Formula  Symmetry  Theory  Remark  Onset of direct absorption at 1 per μm [eV]  Calculated onset above band gap [eV]  Onset of direct absorption at 10 per μm [eV]  Direct absorption at 589 nm [per μm]  Efficiency of an ideal solar cell 0.5 μm thick by direct absorption [%]
RaTa6O16  Amm2  r2SCAN shifted to the HSE06 gap  -  4.52  0.85  4.75  0.00  0.0
monoclinic Cs3Sm2TbSe6  C2/m, #12  r2SCAN+rVV10 shifted to the HSE06 gap  4f levels left out  3.20  0.64  3.30  0.00  2.2
monoclinic KMg2AlF8  C2/m, #12  r2SCAN shifted to the HSE06 gap  -  9.06  0.23  9.91  0.00  0.0
C25H20Cl4O8S4Si  I-4  r2SCAN+rVV10 shifted to the HSE06 gap  -  4.11  0.07  4.11  0.00  0.0
orthorhombic SrAcAl3O7  Cmm2, #35  r2SCAN shifted to the HSE06 gap  -  6.06  0.28  7.05  0.00  0.0
triclinic C16H13Br4N  P-1, #2  r2SCAN+rVV10 shifted to the HSE06 gap  -  3.49  0.10  3.70  0.00  1.3
rhombohedral CsBiBe2Br8  R-3, #148  r2SCAN+rVV10 shifted to the HSE06 gap  -  3.80  0.07  3.81  0.00  0.3
rhombohedral Rb4SrF6  R-3c, #167  r2SCAN shifted to the HSE06 gap  -  7.92  0.04  9.07  0.00  0.0
monoclinic C8H4O4Sn  C2, #5  r2SCAN+rVV10 shifted to the HSE06 gap  -  3.46  0.04  4.39  0.00  1.2
monoclinic Ho3ONSe2  C2/m, #12  r2SCAN shifted to the HSE06 gap  4f levels left out  3.30  0.31  3.67  0.00  2.4
C9H20N4  Cmc21  r2SCAN+rVV10 shifted to the HSE06 gap  -  6.11  0.05  6.20  0.00  0.0
hexagonal Cs3TaF8  P6_3mc, #186  r2SCAN shifted to the HSE06 gap  -  6.35  0.15  8.61  0.00  0.0